DFT results

## CO adsorbed on the clean Ni(111) surface, intact molecule, surface coverage 1.20 nm^-2
r²SCAN+rVV10 results
length of the shortest adsorbate-to-surface C-Ni bond: 1.93 angstrom
maximum change in C–O bond length upon adsorption: 0.051 angstrom